hexagonal Mn<sub>3</sub>Ge, Zn replacing Ge, site fraction 1/6 / DFT-r2SCAN / energy of substitution 0.4 eV
LaAlSiO<sub>5</sub> [C2/c] / DFT-r2SCAN / average volume per atom 11 A^3/atom
PtNiAl<sub>2</sub> [Fm-3m], (1 1 0)-oriented surface, 8.4 Å thin film / DFT-r2SCAN / avg. NN distance r<sub>NN</sub> 2.498 Å / geometric slab thickness excluding atomic radii 6.429 Å / smallest interatomic separation 2.416 Å
Hf<sub>3</sub>Ti<sub>2</sub>S<sub>2</sub>Se<sub>8</sub> [C2/m], freestanding sheet, number of layers: 1 / rev-vdW-DF2 / conduction band minimum below the vacuum level 5.5 eV
ScPtPd<sub>6</sub> [P4/mmm], neutral antisite Pd on the Pt sublattice, 32-atom supercell, elemental reference states / PET-OMat-S (machine-learned potential) / E<sub>form</sub> 0.0 eV
Ni<sub>2</sub>AgIn<sub>2</sub>, (0001) surface slab, ~10 Å thick, indexed on the ordered crystal's axes / DFT (LDA) / work function 4.3 eV
Ba<sub>2</sub>P<sub>7</sub>Br [P2<sub>1</sub>/m], neutral P vacancy (site 5 of 5), 40-atom host supercell / vdW-DF2 / cell spin magnetic moment 1 μ_B / maximum spin magnetic moment on a single atom 0.309 μ_B
scheelite-type BaWO4 [I41/a], Pb substituting for W, 12.5% Pb / DFT-PBEsol / unit cell dimension c 12.50 Å / mean distance between the dopant and its 4 nearest neighbours 2.084 Å / per-atom volume change ΔV/V<sub>0</sub> 0.074 %
AgSnBi [R-3m], neutral antisite Ag on the Sn sublattice, 24-atom supercell, elemental reference states / DFT-r2SCAN / E<sub>form</sub> 0.4 eV
rhombohedral BaTiO3 [R3m], Rb substituting for Ba, 1 in 9 / DFT-HSE06 (remark: doubtful) / cell spin magnetic moment 0.986 μ_B
Ti<sub>4</sub>TaRu<sub>3</sub>Cu<sub>2</sub> [Cm], neutral antisite Ta on the Ti sublattice (site 4 of 4), 30-atom host supercell / DFT-r2SCAN / N(E) within ~0.4 eV of E<sub>F</sub> 0.596 states/eV per atom
rutile VO2 [P42/mnm], (101) surface, 9.5 Å film / HSEsol / maximum spin magnetic moment on a single atom 1.256 μ_B
Ge<sub>2</sub>N<sub>2</sub>O [Cm], As replacing Ge, site fraction 1/12 / DFT-PBEsol (remark: doubtful: it relaxed to a cell whose proportions differ from the given one's by over 8%) / theoretical max. energy gap near E<sub>F</sub> 1.536 eV / theoretical occupied-unoccupied gap 0.123 eV
Cd<sub>4</sub>BeSTe<sub>4</sub> [Cm] / MVS / theoretical energy band gap 1.7 eV
V6IrGa [Pm-3], Ge substituting for Ga, 1 in 4 / DFT-r2SCAN / N(E) within ~0.4 eV of E<sub>F</sub> 0.903 states/eV per atom
ZrS [P4/nmm], Bi replacing Zr, site fraction 1/16 / OFR2 / N(E) within ~0.4 eV of E<sub>F</sub> 0.574 states/eV per atom
IrRhNi<sub>2</sub>Al<sub>4</sub> [P4/mmm], (1 1 0)-oriented surface, 10.4 Å thin film / DFT-PBEsol / N(E) within ~0.2 eV of E<sub>F</sub> 0.439 states/eV per atom
CrHfCN [P3m1], neutral Cr vacancy (site 3 of 3), 48-atom host supercell / DFT-r2SCAN / N(E) within ~0.4 eV of E<sub>F</sub> 0.237 states/eV per atom / spin polarization ratio near the Fermi energy 67.12 % / cell spin magnetic moment 27.82 μ_B / maximum spin magnetic moment on a single atom 2.574 μ_B
SrLa<sub>4</sub>Se<sub>5</sub> [I4/mmm], (1 1 0)-oriented surface, 12.1 Å thin film / DFT-HSE06 (remark: doubtful: it includes the strain energy of another functional's geometry) / specific surface energy 0.5 J/m2
ZrTiSnS<sub>6</sub>, Br replacing S (site 1 of 2) in a sheet, site fraction 1/24 / DFT (LDA) / work function 6.0 eV
monteponite (CdO), Ta replacing Cd, site fraction 1/16 / DFT-PBEsol / N(E) within ~0.4 eV of E<sub>F</sub> 0.094 states/eV per atom
InAl<sub>5</sub>As<sub>3</sub>Sb<sub>3</sub> [P3m1], Ge replacing Sb (site 3 of 3), site fraction 1/9 / DFT-r2SCAN / a-axis length 4.196 Å / unit cell dimension c 20.91 Å / mean distance between the dopant and its 4 nearest neighbours 2.447 Å / per-atom volume change ΔV/V<sub>0</sub> -1.474 %
Co<sub>3</sub>Ni<sub>5</sub> [Cmmm] / PBEsol+SOC / N(E) within ~0.4 eV of E<sub>F</sub> 1.279 states/eV per atom / maximum spin magnetic moment on a single atom 1.688 μ_B / largest magnitude of the atomic orbital moment μ<sub>L</sub> 0.094 μ_B
Zr<sub>2</sub>MoCu [Fm-3m], neutral Mo vacancy, 32-atom host supercell / r2SCAN+rVV10 / N(E) within ~0.4 eV of E<sub>F</sub> 0.738 states/eV per atom
ordered Cd<sub>0.375</sub>Hg<sub>0.625</sub>Se [Pm], In replacing Cd (site 1 of 3), site fraction 1/6 / DFT-HSE06 / theoretical occupied-unoccupied gap 0.000 eV
La<sub>2</sub>IrAu<sub>3</sub>Al<sub>4</sub> [P-4m2] / DFT-r2SCAN / a-axis length 4.384 Å / unit cell dimension c 10.52 Å
TaNb<sub>6</sub>C<sub>3</sub>N<sub>4</sub> [Cm], neutral antisite Ta on the Nb sublattice (site 6 of 6), 42-atom supercell, elemental reference states / DFT-PBEsol / E<sub>form</sub> -0.1 eV
MoNi3 [Pmmn], (001) surface, 4.4 Å film / AM05 / work function 4.7 eV
Sc<sub>2</sub>CoIn [P4/mmm], (1 1 0)-oriented surface, 6.7 Å thin film / DFT-r2SCAN / theoretical energy band gap 0.0 eV
In<sub>5</sub>Sn<sub>2</sub>Bi<sub>4</sub> [P2/m], (1 0 0)-oriented surface, 8.3 Å thin film / DFT-HSE06 (remark: doubtful) / work function 3.9 eV
CsOsNO<sub>3</sub> [Pnma], (0 1 0)-oriented surface, 7.3 Å thin film / DFT-HSE06 / specific surface energy 0.1 J/m2
Sn5Ge7 [Cm], In substituting for Sn (site 2 of 5), 1 in 10 / r2SCAN+SOC / N(E) within ~0.4 eV of E<sub>F</sub> 0.143 states/eV per atom